Relaxed structures from a DFT study of Ge on P's site at the P core of the 90° Shockley partial in InP (F-43m)

They can include metastable forms and reference structures, such as a clean host or a free molecule. Learned potentials proposed many of the starting structures, and made any amorphous part.

The defect in the dipole's cell (GeIn288P287, net moment 1 μB), relaxed in r2SCAN:
576
Lattice="20.4103 -20.5032 0.021 22.9027 20.5032 -0.0398 0 0 16.707" pbc="T T T"
P 11.416 -10.67 0.022
P 21.135 -7.263 0.002
P 28.309 -7.259 -0.002
In 8.95 -6.376 0.015
In 23.545 -6.398 -0.001
In 30.711 -6.414 0.015
P 30.791 -3.853 -0.004
P 37.696 -3.929 0
P 8.853 -3.817 0.015
P 23.687 -3.839 -0.004
In 3.964 -2.982 0.004
In 18.927 -2.991 -0.004
P 19.348 -0.455 -0.009
In 1.118 0.43 -0.002
In 8.18 0.42 0.043
P 36.886 2.937 -0.003
P 22.071 2.988 -0.013
In 17.377 3.9 -0.008
P 17.439 6.441 0.003
P 24.6 6.419 -0.009
P 31.877 6.369 0.039
In 34.304 7.246 -0.009
In 19.833 7.283 -0.007
In 27.023 7.261 -0.005
P 12.649 9.793 -0.014
P 19.841 9.833 0.001
P 27.053 9.825 -0.008
In 15.046 10.623 0.035
In 22.237 10.694 -0.011
In 29.472 10.681 0.005
P 29.439 13.246 -0.016
P 22.183 13.251 -0.016
In 17.391 14.029 -0.003
In 24.587 14.104 -0.022
In 19.64 17.491 -0.028
P 3.551 -0.44 0.057
In 31.865 3.787 0.102
P 15.011 13.163 0.094
In 14.548 0.602 0.185
In 33.205 -3.074 0.259
P 33.98 -0.609 0.93
In 12.03 0.605 1.485
P 36.048 -0.63 1.773
P 12.747 -3.726 1.934
In 12.669 -6.309 2.032
P 30.043 -0.489 1.994
In 25.366 0.446 1.995
In 40.869 0.45 2.049
P 11.423 3.047 2.017
In 6.754 3.903 2.033
In 9.065 7.291 2.03
P 22.866 20.058 2.049
P 17.632 -17.506 2.092
In 20.038 -16.646 2.096
P 19.916 -14.092 2.093
P 27.085 -14.057 2.068
In 15.027 -13.271 2.097
In 22.32 -13.237 2.09
P 15.035 -10.69 2.093
P 22.288 -10.681 2.087
P 29.45 -10.674 2.076
In 31.861 -9.889 2.086
In 10.213 -9.771 2.115
In 17.462 -9.828 2.095
In 24.687 -9.816 2.087
P 31.846 -7.355 2.088
P 17.515 -7.26 2.099
P 24.724 -7.263 2.084
P 10.229 -7.182 2.102
In 19.943 -6.408 2.092
In 27.126 -6.414 2.081
P 27.232 -3.858 2.071
P 5.222 -3.817 2.105
P 20.093 -3.847 2.097
In 36.522 -3.148 2.11
In 22.52 -2.97 2.08
In 29.634 -3.031 2.081
In 7.643 -2.925 2.14
In 15.271 -2.942 2.059
P 15.875 -0.446 2.117
P 22.924 -0.428 2.062
In 4.782 0.436 2.13
In 18.26 0.433 2.099
P 4.394 2.98 2.071
P 18.503 2.984 2.08
P 25.704 2.993 2.062
In 35.54 3.712 2.079
In 28.166 3.82 2.065
In 20.901 3.855 2.078
In 13.787 3.951 2.052
P 35.506 6.314 2.068
P 21.004 6.411 2.083
P 28.24 6.391 2.081
P 13.841 6.48 2.082
In 30.673 7.241 2.13
In 16.249 7.264 2.094
In 23.407 7.28 2.08
P 16.249 9.805 2.118
P 23.436 9.839 2.08
P 30.702 9.824 2.095
In 18.638 10.664 2.093
In 25.847 10.695 2.079
P 18.588 13.214 2.094
P 25.811 13.258 2.07
In 20.973 14.086 2.077
In 28.225 14.124 2.074
P 20.844 16.641 2.061
In 23.229 17.509 2.051
In 34.228 -6.531 2.219
P 33.029 2.883 2.241
P 7.241 -0.383 2.253
P 34.166 -3.995 2.398
In 32.356 0.405 2.643
P 12.317 -0.429 3.874
In 28.831 0.423 4.032
In 37.102 0.426 4.002
In 11.631 -2.902 4.091
P 26.438 -0.436 4.128
P 39.585 -0.436 4.064
P 14.924 2.979 4.122
P 36.853 2.97 4.15
P 7.882 3.108 4.143
In 39.289 3.838 4.132
In 10.268 3.956 4.116
P 10.258 6.491 4.12
P 24.442 16.648 4.144
In 19.642 17.526 4.137
P 21.233 -17.517 4.183
In 23.628 -16.654 4.183
P 16.277 -14.104 4.18
P 23.509 -14.102 4.179
In 18.696 -13.247 4.179
In 25.901 -13.243 4.173
P 11.419 -10.683 4.194
P 18.678 -10.687 4.177
P 25.856 -10.694 4.174
In 28.253 -9.863 4.169
In 13.832 -9.775 4.172
In 21.091 -9.83 4.176
P 21.141 -7.272 4.174
P 28.25 -7.325 4.173
P 13.859 -7.188 4.152
In 30.664 -6.585 4.183
In 16.309 -6.371 4.182
In 23.548 -6.401 4.17
In 9.027 -6.249 4.193
P 30.64 -4.064 4.161
P 37.711 -3.908 4.212
P 16.425 -3.805 4.19
P 23.687 -3.845 4.165
P 9.061 -3.64 4.197
In 3.94 -2.994 4.185
In 18.894 -2.971 4.178
In 26.097 -2.984 4.157
P 3.553 -0.448 4.178
P 19.335 -0.436 4.227
In 1.145 0.437 4.158
In 14.714 0.415 4.201
In 21.771 0.439 4.173
P 29.354 2.947 4.18
P 22.08 2.989 4.163
In 17.317 3.836 4.162
In 24.503 3.858 4.152
P 17.411 6.39 4.18
P 24.612 6.421 4.163
P 31.876 6.35 4.239
In 34.307 7.229 4.162
In 12.656 7.3 4.168
In 19.807 7.252 4.171
In 27.034 7.279 4.164
P 12.642 9.834 4.173
P 19.83 9.806 4.176
P 27.077 9.85 4.163
In 15.052 10.621 4.21
In 22.225 10.677 4.17
In 29.497 10.733 4.172
P 22.177 13.235 4.164
P 29.505 13.316 4.157
In 17.397 14.042 4.19
In 24.578 14.092 4.158
In 31.851 3.766 4.325
P 15.027 13.157 4.263
In 8.352 0.596 4.371
In 32.928 -3.122 4.482
P 32.248 -0.633 5.125
In 10.866 0.6 5.673
P 30.169 -0.629 5.949
P 36.13 -0.5 6.139
In 29.589 -3.124 6.241
In 40.825 0.434 6.155
In 25.347 0.46 6.241
P 11.432 3.048 6.179
P 25.685 3.004 6.25
In 20.891 3.844 6.249
In 13.823 3.871 6.221
In 28.13 3.85 6.244
P 13.836 6.421 6.238
In 9.067 7.287 6.222
P 25.804 13.242 6.244
In 20.973 14.094 6.249
In 28.217 14.102 6.241
P 20.838 16.653 6.23
In 23.224 17.522 6.23
P 22.86 20.073 6.198
P 17.604 -17.516 6.264
In 20.019 -16.659 6.268
P 19.904 -14.102 6.27
P 27.085 -14.061 6.274
In 15.069 -13.227 6.269
In 22.311 -13.247 6.268
P 15.052 -10.658 6.257
P 22.279 -10.69 6.267
P 29.451 -10.674 6.26
In 31.856 -9.868 6.288
In 10.215 -9.773 6.28
In 17.478 -9.817 6.264
In 24.678 -9.826 6.26
P 17.529 -7.256 6.256
P 24.709 -7.273 6.262
P 31.845 -7.332 6.297
P 10.229 -7.184 6.277
In 19.954 -6.405 6.26
In 27.112 -6.444 6.265
In 12.668 -6.31 6.264
P 27.191 -3.892 6.26
P 5.205 -3.845 6.263
P 20.102 -3.849 6.254
P 12.737 -3.722 6.269
In 22.529 -2.977 6.255
In 36.504 -3.048 6.278
In 7.617 -2.938 6.264
In 15.243 -2.923 6.301
P 7.02 -0.44 6.316
P 22.933 -0.436 6.256
In 4.641 0.436 6.292
In 18.113 0.435 6.306
P 4.387 2.988 6.257
P 18.482 2.977 6.255
In 35.636 3.838 6.278
In 6.757 3.896 6.26
P 20.999 6.403 6.258
P 28.23 6.414 6.259
P 35.556 6.402 6.253
In 16.234 7.249 6.267
In 23.405 7.268 6.251
In 30.66 7.271 6.298
P 16.245 9.793 6.293
P 23.434 9.828 6.256
P 30.697 9.845 6.265
In 18.637 10.649 6.265
In 25.846 10.681 6.252
P 18.596 13.198 6.268
In 34.237 -6.521 6.366
P 15.648 -0.383 6.417
P 33.218 2.937 6.42
P 34.186 -3.979 6.485
In 33.842 0.455 6.826
P 10.572 -0.446 8.05
In 29.123 0.424 8.206
In 37.354 0.4 8.182
In 25.895 -13.198 8.348
P 25.875 -10.651 8.35
In 28.278 -9.812 8.347
P 13.893 -7.231 8.328
In 16.333 -6.401 8.35
P 16.479 -3.845 8.346
P 23.693 -3.837 8.347
In 18.927 -2.991 8.349
In 26.104 -2.958 8.345
In 11.273 -2.922 8.264
P 19.345 -0.454 8.343
P 39.748 -0.453 8.284
P 26.624 -0.429 8.254
In 21.753 0.443 8.326
P 36.879 2.937 8.348
P 7.934 2.987 8.325
P 22.07 2.99 8.341
P 29.392 2.973 8.305
P 14.991 3.11 8.337
In 10.291 3.906 8.279
In 17.376 3.901 8.346
In 24.492 3.865 8.34
In 39.289 3.851 8.326
P 10.255 6.446 8.302
P 24.599 6.421 8.346
In 12.657 7.256 8.326
In 19.833 7.283 8.349
In 34.305 7.251 8.345
P 12.649 9.792 8.337
P 27.053 9.826 8.347
In 22.237 10.694 8.344
P 29.44 13.247 8.338
P 22.184 13.251 8.34
In 17.39 14.028 8.349
In 24.588 14.103 8.333
P 24.459 16.661 8.317
In 19.636 17.494 8.324
P 21.223 -17.52 8.358
In 23.616 -16.653 8.362
P 16.28 -14.091 8.362
P 23.513 -14.096 8.357
In 18.699 -13.238 8.36
P 11.416 -10.667 8.374
P 18.675 -10.676 8.357
In 13.842 -9.804 8.352
In 21.09 -9.822 8.355
P 21.137 -7.262 8.354
P 28.304 -7.262 8.355
In 8.951 -6.376 8.369
In 23.548 -6.397 8.353
In 30.706 -6.425 8.378
P 30.78 -3.864 8.366
P 37.693 -3.929 8.355
P 8.853 -3.816 8.369
In 3.965 -2.982 8.36
P 3.551 -0.44 8.412
In 1.119 0.43 8.355
In 8.182 0.42 8.397
In 31.868 3.797 8.448
P 17.439 6.441 8.356
P 31.878 6.376 8.379
In 27.023 7.262 8.352
P 19.842 9.832 8.358
In 15.045 10.625 8.38
In 29.472 10.681 8.36
P 15.009 13.167 8.433
In 14.548 0.602 8.539
In 33.183 -3.075 8.648
P 33.915 -0.6 9.253
In 12.03 0.605 9.84
P 35.992 -0.631 10.099
P 12.747 -3.725 10.287
In 25.372 0.446 10.337
P 17.626 -17.507 10.443
In 20.034 -16.648 10.448
P 19.914 -14.094 10.445
P 27.083 -14.06 10.422
In 22.318 -13.238 10.443
P 15.038 -10.683 10.447
P 22.286 -10.683 10.44
P 29.447 -10.681 10.43
In 31.858 -9.897 10.44
In 17.464 -9.825 10.448
In 24.685 -9.818 10.441
P 31.841 -7.367 10.446
P 24.721 -7.265 10.438
In 19.944 -6.407 10.445
In 27.122 -6.415 10.44
In 12.67 -6.308 10.385
P 27.231 -3.861 10.428
P 20.094 -3.846 10.448
In 22.521 -2.97 10.431
In 15.272 -2.942 10.413
P 30.07 -0.495 10.35
P 22.927 -0.428 10.405
In 40.851 0.447 10.396
P 4.394 2.978 10.425
P 11.423 3.047 10.37
P 18.502 2.985 10.434
P 25.711 2.992 10.413
In 35.533 3.73 10.428
In 28.177 3.816 10.428
In 6.753 3.9 10.386
In 20.901 3.855 10.434
In 13.786 3.952 10.406
P 35.513 6.329 10.42
P 21.004 6.411 10.438
P 28.245 6.389 10.433
P 13.841 6.48 10.435
In 9.063 7.286 10.383
In 16.248 7.266 10.445
In 23.407 7.279 10.437
P 23.437 9.839 10.435
P 30.705 9.82 10.447
In 18.636 10.666 10.446
In 25.848 10.695 10.434
P 18.584 13.217 10.449
P 25.812 13.258 10.425
In 20.969 14.088 10.43
In 28.226 14.122 10.429
P 20.839 16.644 10.413
In 23.224 17.51 10.403
P 22.853 20.058 10.398
In 15.031 -13.264 10.452
In 10.213 -9.77 10.468
P 17.517 -7.257 10.452
P 10.23 -7.181 10.455
P 5.223 -3.819 10.459
In 36.498 -3.147 10.456
In 29.633 -3.029 10.461
In 7.644 -2.926 10.494
P 15.875 -0.445 10.471
In 4.782 0.435 10.484
In 18.261 0.434 10.453
In 30.68 7.235 10.484
P 16.246 9.807 10.466
In 34.225 -6.548 10.566
P 7.242 -0.384 10.606
P 33.038 2.921 10.563
P 34.162 -4.027 10.752
In 32.388 0.447 11.06
P 12.318 -0.429 12.229
In 11.632 -2.902 12.445
P 39.565 -0.435 12.41
In 28.826 0.408 12.386
In 37.068 0.422 12.36
P 21.229 -17.519 12.535
In 23.624 -16.657 12.536
P 16.277 -14.105 12.533
P 23.504 -14.106 12.532
In 18.695 -13.249 12.532
In 25.897 -13.25 12.526
P 11.421 -10.678 12.548
P 18.677 -10.688 12.531
P 25.849 -10.703 12.528
In 28.246 -9.875 12.522
In 13.833 -9.771 12.526
In 21.09 -9.832 12.529
P 21.139 -7.273 12.527
P 28.239 -7.342 12.528
P 13.86 -7.184 12.506
In 30.649 -6.593 12.538
In 16.311 -6.369 12.535
In 23.545 -6.403 12.524
In 9.028 -6.251 12.547
P 30.643 -4.088 12.521
P 16.427 -3.803 12.543
P 23.682 -3.848 12.517
In 3.938 -2.994 12.537
In 18.897 -2.97 12.53
In 26.09 -2.985 12.513
P 3.549 -0.449 12.529
P 26.423 -0.439 12.468
In 1.139 0.434 12.506
In 21.779 0.437 12.524
P 29.371 2.937 12.532
P 14.924 2.98 12.476
P 22.085 2.987 12.516
P 36.845 2.973 12.498
P 7.882 3.106 12.497
In 17.316 3.838 12.516
In 39.281 3.834 12.483
In 24.51 3.853 12.505
In 10.268 3.954 12.47
P 17.409 6.392 12.533
P 24.616 6.417 12.516
P 10.257 6.488 12.474
In 34.309 7.235 12.516
In 12.655 7.298 12.523
In 19.806 7.253 12.525
In 27.039 7.275 12.517
P 12.641 9.831 12.527
P 19.828 9.808 12.53
P 27.079 9.847 12.517
In 22.223 10.678 12.523
In 29.501 10.728 12.526
P 22.174 13.235 12.517
P 29.507 13.311 12.511
In 17.388 14.051 12.542
In 24.575 14.092 12.511
P 24.439 16.648 12.496
In 19.631 17.529 12.487
P 37.699 -3.899 12.559
P 9.062 -3.641 12.551
P 19.34 -0.435 12.579
In 14.716 0.415 12.555
P 31.881 6.35 12.593
In 15.053 10.616 12.563
P 15.026 13.148 12.613
In 8.352 0.595 12.725
In 31.877 3.759 12.682
In 32.936 -3.101 12.821
Ge 32.299 -0.629 13.498
In 10.867 0.6 14.029
P 30.071 -0.631 14.342
P 36.154 -0.49 14.526
In 40.819 0.431 14.5
P 11.431 3.048 14.534
P 22.857 20.073 14.547
P 17.6 -17.518 14.616
In 20.015 -16.662 14.621
P 19.902 -14.105 14.624
P 27.084 -14.064 14.627
In 22.308 -13.251 14.622
In 15.077 -13.216 14.621
P 22.275 -10.694 14.621
P 29.45 -10.678 14.614
P 15.056 -10.65 14.61
In 31.854 -9.87 14.642
In 10.216 -9.774 14.634
In 17.482 -9.813 14.617
In 24.673 -9.831 14.614
P 17.53 -7.253 14.61
P 24.7 -7.281 14.617
P 31.846 -7.338 14.648
P 10.23 -7.184 14.632
In 27.103 -6.453 14.617
In 19.954 -6.404 14.614
In 12.669 -6.31 14.618
P 27.177 -3.907 14.614
P 5.204 -3.846 14.616
P 20.101 -3.848 14.607
P 12.738 -3.721 14.624
In 29.568 -3.117 14.58
In 22.527 -2.977 14.609
In 36.497 -3.039 14.634
In 7.616 -2.939 14.617
P 22.935 -0.438 14.61
In 4.639 0.435 14.643
In 25.352 0.455 14.593
P 4.385 2.987 14.609
P 18.483 2.977 14.607
P 25.694 3 14.603
In 20.893 3.842 14.601
In 28.144 3.844 14.591
In 6.756 3.894 14.613
In 13.823 3.871 14.575
In 35.647 3.857 14.635
P 13.835 6.421 14.593
P 21 6.402 14.61
P 28.234 6.41 14.613
P 35.566 6.419 14.607
In 9.066 7.284 14.576
In 16.233 7.25 14.623
In 23.406 7.266 14.603
P 23.434 9.827 14.608
P 30.7 9.84 14.622
In 18.634 10.652 14.618
In 25.846 10.68 14.604
P 18.591 13.202 14.618
P 25.803 13.242 14.596
In 20.969 14.096 14.601
In 28.216 14.1 14.593
P 20.834 16.654 14.579
In 23.22 17.522 14.581
In 34.244 -6.538 14.726
In 15.244 -2.922 14.654
P 7.018 -0.44 14.668
In 18.118 0.434 14.658
In 30.666 7.263 14.654
P 16.242 9.794 14.65
P 34.197 -4.013 14.823
P 15.652 -0.382 14.771
P 33.243 2.973 14.797
In 33.851 0.47 15.225
P 10.57 -0.446 16.404
In 29.095 0.418 16.521
In 37.39 0.404 16.543
In 11.273 -2.923 16.617
P 39.777 -0.454 16.647
P 26.603 -0.43 16.628
In 10.29 3.906 16.634
P 21.222 -17.52 16.71
In 23.615 -16.654 16.715
P 16.282 -14.09 16.715
P 23.513 -14.096 16.71
In 18.7 -13.238 16.715
In 25.895 -13.198 16.701
P 18.675 -10.676 16.712
P 25.876 -10.651 16.703
In 13.841 -9.805 16.706
In 21.089 -9.823 16.709
In 28.28 -9.81 16.699
P 13.892 -7.232 16.683
In 16.333 -6.401 16.704
P 16.479 -3.845 16.7
In 26.097 -2.959 16.693
In 21.758 0.441 16.681
P 7.933 2.987 16.679
P 29.387 2.967 16.666
P 14.992 3.11 16.69
In 24.495 3.862 16.689
In 39.293 3.853 16.682
P 10.255 6.447 16.657
In 12.657 7.256 16.681
P 24.457 16.661 16.668
